Calculated properties

crystal; symmetry; case; method; remark; result
Bi-doped rutile TiO2 with 2 Bi replacing Ti and 1 O vacancy per 12 formula units; -; lowest arrangement found, stress-free, space group Pm, the ideal rutile cell's axes a ≤ b; PBEsol; "the same calculation in PBEsol on the r2SCAN+rVV10 structure missed its lab check; the rutile cell is partly reconstructed; the rutile cell can't hold a distortion that may lower it"; "optical permittivity along a 6.41; optical permittivity along b 6.41; optical permittivity along c 7.10"
gas-phase ion-pair formation e⁻ + AlPhCl → AlPh⁺ + Cl⁻ + e⁻; -; -; B2GP-PLYP-D3(BJ)//ωB97X-D3(BJ); not checked against measurements; thermochemical threshold energy at 0 K 7.58 eV
indium nitride; -; Ru_i center; DD-RSH-CAM; "a lower state may be missing; a further charge may be stable; a charge may not be stable; this method missed its lab check"; highest stable charge 4 e
rutile germanium dioxide; -; H_i-N_O complex, charge +1, spin 1/2, about Cs symmetry, nucleus: Ge with 5 O at 1.87 to 1.89 Å and 1 N at 1.95 Å, 1.95 Å from the atom with the most spin; PBEsol on HSE06 geometries; -; "quadrupole coupling eQVzz/h of ⁷³Ge -14.7 MHz; net spin on the atom (in its Voronoi cell) -0.006 electrons"
(101)-oriented α-cristobalite SiO2 with single ≡Si–OH groups at a surface concentration of 4.9 nm⁻²; -; "reaction O-H* + Ru(EtCp)2 → O-Ru(EtCp)* + EtCpH (Ru(EtCp)2 = bis(ethylcyclopentadienyl)ruthenium) at a full inhibitor layer of (dimethylamino)trimethylsilane (bound by SiMe3(NMe2) + H* → SiC3H9* + C2H7N; 2.5 per nm²), 1.63 nm² cell"; r2SCAN+rVV10; "not checked against measurements; a higher saddle may lie on the way"; "transition-state energy (relative to the separated reactants) 3.02 eV; activation barrier (from the adsorbed state) 3.65 eV"
HF2⁻-induced Si–N scission of Si(NHSiH3)(OSiH3)(OH)-NHSiH3 (SiON cluster model) in water; -; 3 further explicit waters, etchant at 1 mol/L, associative path; ωB97M-V/SMD//B3LYP-D4; this method missed its lab check; "Gibbs energy of the third transition state relative to the separated reactants (Si-N breaks, 25 °C) 7.2 kJ/mol; Gibbs energy of the product complex relative to the separated reactants (25 °C) -34.1 kJ/mol"
process e⁻ + In(NH2)3 → In(NH2)2 + NH2⁻ (dissociative attachment, gas phase); -; -; B2GP-PLYP-D3(BJ)//ωB97X-D3(BJ); not checked against measurements; thermochemical threshold energy at 0 K 2.36 eV
1H-WS2 monolayer, free-standing, with two side-by-side S vacancies in the upper S plane and one Li atom; -; -; RPBE on r2SCAN+rVV10 geometries; not checked against measurements; "barrier to pass through the sheet from where it lands (from above) 5.25 eV; barrier to pass through the sheet from where it lands (from below) 5.13 eV"
gallium nitride; -; Cu_Ga center, net spin 2 μB at charge 0 and 1 μB at charge -1; r2SCAN; "the carrier changes its orbital on the way; from an extrapolated curve; such barriers missed their lab check, and real ones can be far lower"; "classical capture barrier from the configuration-coordinate curves (electron capture at charge 0) 0.74 eV; classical capture barrier from the configuration-coordinate curves (hole capture at charge -1) 0.28 eV"
gaseous Se(iPr)2; -; name: diisopropylselenium; binary-encounter-Bethe (BEB) theory on Hartree-Fock orbitals with an ωB97M-V threshold; not checked against measurements; "total electron-impact ionization cross section at 50 eV 19.6 Å²; total electron-impact ionization cross section at 70 eV 20.5 Å²; total electron-impact ionization cross section at 100 eV 19.7 Å²; total electron-impact ionization cross section at 200 eV 15.3 Å²; total electron-impact ionization cross section at 500 eV 8.82 Å²; total electron-impact ionization cross section at 1000 eV 5.31 Å²"
a-In–Ga–Zn–O with cation ratio In:Ga:Zn = 2:1:2; -; "Zn atom (bonded to 4 O; 2.68 Å from the defect) at interstitial H (charge +1; as a hydroxyl; nearest metals Ga at 2.3 Å, Ga at 2.3 Å, Zn at 2.7 Å, In at 2.8 Å and Zn at 3.0 Å)"; r2SCAN; "not checked against measurements; a learned potential made the glass; without the cell's charged background, about 0.2 eV higher per unit of positive charge; with the core hole its sign may differ"; "initial-state Zn 1s binding-energy shift (relative to its element's mean in the defect-free film) -0.03 eV; initial-state Zn 1s binding-energy shift (relative to the same atom without the defect) -0.05 eV"
Al vacancy on Al-terminated Cmmm Al2Ti(001); -; ideal cut, lowest-energy termination, with the a axis shorter than b; r2SCAN; "not checked against measurements; uses lower magnetic states in which it wasn't relaxed; this ideal face wouldn't be stable in equilibrium"; "Vineyard attempt frequency (across [100]) 67 THz; magnitude of the saddle's imaginary frequency (across [100]) 3.8 THz"
cyclo[C(CH2CH3)CH2CH2CH2CH2CH2] adsorbed on Mo(321); -; -; r2SCAN+rVV10//rev-vdW-DF2; the same calculation in rev-vdW-DF2 missed its lab check; formation energy (against CH4(g) and H2(g)) 4.81 eV
Al at Ti's lattice site in an m-HfO2(001) stack between Ti3AlC(001) electrodes; -; in the electrode's outer plane at interface 1, at a site bonded to 4 Al + 1 C + 1 O, 7.5×10¹³ per cm²; r2SCAN; "one site in one model; only its sign was checked against measurements"; shift of the electron barrier (positive if the effective work function rises) 0.13 eV
gas-phase ion-pair formation e⁻ + TiCp(OH) → Ti(OH)⁺ + Cp⁻ + e⁻; -; -; CCSD(T)//ωB97X-D3(BJ); not checked against measurements; thermochemical threshold energy at 0 K 9.51 eV
a-InZnO (In:Zn = 2:1); -; O atom (bonded to 2 In and 2 Zn at 1.93 to 2.39 Å), defect-free, quenched sample 1; r2SCAN with semicore states; "such values missed their lab check; a learned potential made the glass"; quadrupole coupling C_Q of ¹⁷O 1.17 MHz
a-In–Ga–Zn–O with cation ratio In:Ga:Zn = 5:1:6; -; "Ga atom (neighbours O at 1.81, 1.82 and 1.84 Å; H at 1.67 Å; nearest metal In at 3.12 Å; 1.66 Å from the defect) at an O vacancy holding two H (charge +2; as one H on metal and a hydroxyl; the missing O was bonded to 2 In and 1 Ga; nearest metals Ga at 1.7 Å, In at 2.1 Å, Zn at 3.2 Å, In at 3.3 Å and Zn at 3.4 Å)"; r2SCAN; "such values missed their lab check; a learned potential made the glass"; "quadrupole coupling C_Q of ⁷¹Ga 16.6 MHz; field-gradient asymmetry η 0.63"
amorphous InGaZnO4 of low density (4.75 g/cm³); -; 24 In atoms, defect-free, quenched sample 3; r2SCAN; "not checked against measurements; a learned potential made the glass"; "standard deviation over atoms of the initial-state In 1s shift 0.23 eV; lowest initial-state In 1s binding-energy shift (relative to their mean) -0.42 eV; highest initial-state In 1s binding-energy shift (relative to their mean) 0.48 eV"
Pd2Al3; P-3m1; Pd on Al's site paired with one Al vacancy; PBEsol; "not checked against measurements; its lowest form is 2 × Al vacancy plus Pd interstitial"; binding energy (positive if they attract) (2 × Al vacancy and Pd interstitial) 0.40 eV
rutile tin dioxide; -; Pd_Sn center, with the pure elements as reservoirs; HSE06; "a hybrid suits this metal reservoir poorly; not checked against measurements"; "formation energy with Fermi level in mid gap 4.57 eV; most stable charge with Fermi level in mid gap 0.00 e; formation energy with Fermi level at valence band top (charge +1) 4.36 eV; formation energy with Fermi level at valence band top (charge 0) 4.57 eV; formation energy with Fermi level at valence band top (charge -1) 7.41 eV"
aqueous cleavage of the Ge-Ge bond of GeH2(GeH3)-GeH3 (a cluster model of germanium) by acid hydrolysis with H3O⁺; -; 3 further explicit waters, etchant at 1 mol/L, direct path with no adduct; B3LYP-D4/C-PCM; "this method missed its lab check; ωB97M-V's barriers for Ge and SiGe are far above those from measured etch rates"; Gibbs energy rise at 25 °C (between the two points that set ωB97M-V's barrier) 196.9 kJ/mol
oxygen vacancy near the a-Al2O3/a-InGaZnO4 interface; -; 6.4 Å into the amorphous InGaZnO4 from interface 1, at a site bonded to 2 In + 2 Zn; HSE06; "one site in one model; one charge is only metastable; the glass itself may hold the carrier; the defect moves or rebonds away from this site; not converged with the cell's size; a lower structure may be missing; this method missed its lab check; includes rebonding"; "vertical level above valence band of amorphous InGaZnO4 (charge +1 to +2) 1.85 eV; mass-weighted displacement ΔQ between the charge states (+2/+1) 16.7 amu^½ Å"
CH2CHC adsorbed on Al-terminated Al3Ti(110); -; -; optB88-vdW//rev-vdW-DF2; the same calculation in rev-vdW-DF2 missed its lab check; formation energy (against CH4(g) and H2(g)) 3.20 eV
gas-phase electron-impact dissociative ionization CF3COOH + e⁻ → F⁺ + CF2C(O)OH + 2e⁻; -; parent molecule: trifluoroacetic acid; CCSD(T)//ωB97X-D3(BJ); -; thermochemical threshold energy at 0 K 22.43 eV
monoclinic gallium oxide; -; Te_O center, on the O site with 3 Ga neighbours at a mean 1.91 Å, net spin 1 μB at charge +5 and 0 μB at charge +4; r2SCAN; "it has rearranged away from the named sites; one charge is never the lowest (negative U); the same atoms are lower as another defect; an unsure charge correction; such values missed their lab check"; emission width at 0 K (electron capture at charge +5) 0.49 eV
bare noncrystalline Al2O3; -; "tetrakis(dimethylamido)hafnium adsorbed on a full inhibitor layer of (dimethylamino)trimethylsilane (bound by SiMe3(NMe2) → SiC4H12N* + CH3*; 0.9 per nm²), 1.11 nm² cell"; ωB97M-V//r2SCAN+rVV10; "not checked against measurements; one patch of a glass that a learned potential made"; molecular adsorption energy (negative if bound) -1.24 eV
freestanding 2H-WS2 (monolayer, 4% biaxial tensile strain) with one adsorbed Ti atom; -; -; rev-vdW-DF2; such values missed their lab check; "transition level above valence band (+2/+1) -0.43 eV; transition level below conduction band (+2/+1) 1.43 eV; transition level relative to the vacuum level (+2/+1) -6.16 eV; transition level above valence band (+1/0) -0.22 eV; transition level below conduction band (+1/0) 1.23 eV; transition level relative to the vacuum level (+1/0) -5.96 eV"
aqueous conversion of [Ni(CH2N5)(OH)(H2O)4] (octahedral, triplet, ligand bound by 1 ring N) to [Ni(CH2N5)(OH)(H2O)3] (trigonal bipyramidal, triplet, ligand bound by 1 ring N); -; "balanced by liquid water; ligand, in any protonation state: 5-aminotetrazolate"; PBE0-D3(BJ)/SMD//B3LYP-D4 with no outer waters; not checked against measurements; standard Gibbs energy change at 25 °C 8.5 kJ/mol
one additional Ca atom in an sp²-bonded amorphous BN network; -; Fermi level at mid-gap; DD-PBE0 on r2SCAN geometries; "not checked against measurements; the glass is a bond-switching model; no lower charge was tried; the guest binds to a flaw of the glass in some cells; this method may prefer other sites"; most stable charge state 0.00 e
hydroxylated MgO(111) with 6.6 of its 13.1 bridging OH groups per nm² replaced by Cl; -; removal of one surface atom as MgCl2(g), 0.92 nm² cell; r2SCAN+rVV10; "not checked against measurements; an upper bound"; removal energy (at the easiest site found, with any ligands taken from the surface) 3.66 eV
Cu self-diffusion along the coincidence interface of Cu(111) with Al-terminated α-Al2O3(0001); -; matched at 13:4 surface cells, rotated by 13.9°, Al2O3 strained by -4.2% and -4.2%; r2SCAN; "this method missed its lab check; an idealized interface; metastable, as the host can rebuild around the defect; the cell's two interfaces act on each other across the thin layer"; formation energy of the Cu self-interstitial 0.60 eV
O-site Cl in amorphous In-Ga mixed oxide ([In]:[Ga] = 1:1); -; at an O site originally bonded to Ga at 1.84 Å, Ga at 1.86 Å, In at 2.08 Å; DD-PBE0; "a learned potential made the glass; not checked against measurements; one site in one model; the ion has left its site, so it's more like an interstitial near a neutral vacancy; includes a lasting rearrangement of the glass"; transition level below conduction band (+1/-1) -0.72 eV